DFT-r2SCAN run on ordered In1.5Al0.5O3(21-31) surface (R-3) (remark: may be polar) finished: γ_surf = 1.32 J/m²